DFT results

Pa(SO4)2Cl (P-3m1) by DFT (r2SCAN) → splitting of the top two valence bands 0.19 eV
Ti₂Co₂PdAl₅ (P4/mbm) by DFT (r2SCAN) → number of electrons in occupied 3p states per Al atom 2.4, DOS-weighted average of E − E_F over occupied Al 3p states -3.77 eV
Ag₂PdSnF₈ (P-1) by DFT (r2SCAN) → electron density-of-states effective mass 7.7 m_0, effective density of states in the conduction band at 300 K 5.4e+20 cm^-3, gap to the next-higher conduction band 0.52 eV, m_h 4.6 m_0, hole DOS mass m_dh 12 m_0, effective density of states in the valence band at 300 K 1e+21 cm^-3
CaTeO3 (P21) by DFT (r2SCAN) → conduction-band effective mass 2.20 m_0
Ca6Ag5Sb (Immm) by DFT (r2SCAN) → real relative permittivity (n² − k²) at 633 nm -4.1, Im(ε) at 633 nm 11
Sc₅HfRh₆ (Cmmm) by DFT (r2SCAN) (remark: metallic, and in good metals electrons carry most of the heat) → ratio of bulk modulus to shear modulus 3.27, speed of longitudinal sound waves 5.10 km s⁻¹, shear-wave speed c_s 2.38 km s⁻¹, Debye sound velocity v_D 2.68 km s⁻¹, characteristic Debye temperature Θ 312 K, minimum phonon thermal conductivity 0.84 W m-1 K-1
RbMgAlF₆ (Imma) by DFT (r2SCAN) → closest Al–F contact distance 1.79 angstrom, closest Mg–F contact distance 1.95 angstrom, closest Rb–F contact distance 2.90 angstrom
ScMg2ZrAg2Au2 (P-4m2) by DFT (r2SCAN) → imaginary part of the interband dielectric function at 0.5 eV 75, imaginary part of the interband dielectric function at 0.75 eV 46, imaginary part of the interband dielectric function at 1 eV 27, imaginary part of the interband dielectric function at 1.25 eV 19, imaginary part of the interband dielectric function at 1.5 eV 13, imaginary part of the interband dielectric function at 2 eV 12
RbCa₂Br₅ (Immm) by r2SCAN+rVV10 → enthalpy of formation -2.2 eV/atom
Ca₂Mg(BO₃)₂ (R-3m) by hybrid DFT (HSE06) → computed E_g 5.8 eV
CaRu₂GeSi (I4mm) by DFT (r2SCAN) → principal EFG component V_zz at the Ca site -3.62 ×10²¹ V/m², EFG asymmetry parameter η at the Ca site 0.00, Ca quadrupolar coupling constant C_Q (absolute value) 3.57 MHz, position of the highest-frequency peak in the calcium NQR spectrum 0.764 MHz, principal EFG component V_zz at the Ru site 8.33 ×10²¹ V/m², EFG asymmetry parameter η at the Ru site 0.23
Sc₄SbTe₃ (Cmmm) by r2SCAN+rVV10 → free-carrier plasma frequency 3.87 eV, square root of the mean-square Fermi velocity 4.88 ×10⁵ m/s, ρ_0λ product 17.1 ×10⁻¹⁶ Ω m², smallest principal plasma frequency 3.67 eV, ħω_p (max) 4.06 eV, electrical resistivity times electron mean free path (ρ·λ) for transport along the best axis 15.8 ×10⁻¹⁶ Ω m²
Ta₂NbSb (P4₂/mmc) by DFT (r2SCAN) → shortest Nb–Nb distance 2.63 angstrom, shortest Ta–Ta distance 2.63 angstrom, closest Ta–Sb contact distance 2.94 angstrom
CeGa6 (P4/nbm) by DFT (r2SCAN) → shortest Ga–Ga distance 2.45 angstrom, closest Ce–Ga contact distance 3.23 angstrom
BaPtSn₂ (R-3m) by DFT (r2SCAN) → Ba 5d PDOS at E_F (states/eV/Ba atom) 0.46, Pt 5d PDOS at E_F (states/eV/Pt atom) 0.16, Sn 5s PDOS at E_F (states/eV/Sn atom) 0.016, Sn 5p PDOS at E_F (states/eV/Sn atom) 0.33
half-Heusler ScPtBi by DFT (r2SCAN) → solar absorptance of an opaque sample 54 %, visible light transmittance of a 10 nm film 20 %, average interband ε₂ between 800 and 2500 nm 10